| formula | system | functional | remark | reaction energy (electronic) [eV] | Gibbs free energy change at 200 °C for gaseous reactants and products each at 1 bar [eV] | Gibbs free energy change at 300 °C for gaseous reactants and products each at 1 bar [eV] | Gibbs free energy change at 400 °C for gaseous reactants and products each at 1 bar [eV] |
|---|---|---|---|---|---|---|---|
| reaction 4/3 RuOF4(g) + 2/3 Si2H6(g) → Ru(s) + 1/3 RuO4(g) + 4/3 SiF4(g) + 2 H2(g) | - | r²SCAN+rVV10//rev-vdW-DF2 | this method missed its lab check, putting depositions too far uphill | -11.57 | -12.30 | -12.44 | -12.58 |
| reaction MoHCp(CO)3(g) → Mo(s) + 1/2 C2H4(g) + 2 C2H2(g) + 3 CO(g) | - | r²SCAN+rVV10//rev-vdW-DF2 | this method missed its lab check, putting depositions too far uphill | 7.43 | 3.81 | 3.11 | 2.42 |
| reaction Rh(cod)Cp(g) + 13 NH3(g) → Rh(s) + 13 HCN(g) + 43/2 H2(g) | cod: 1,5-cyclooctadiene | RPBE//rev-vdW-DF2 | this method missed its lab check, putting depositions too far uphill | 25.77 | 7.43 | 4.64 | 1.80 |
| the reaction Ir(CH2CHCH2)3(g) + 9 HCOOH(g) → Ir(s) + 18 CO(g) + 33/2 H2(g) | - | r²SCAN+rVV10//rev-vdW-DF2 | this method missed its lab check, putting depositions too far uphill | 23.16 | 2.98 | -0.37 | -3.74 |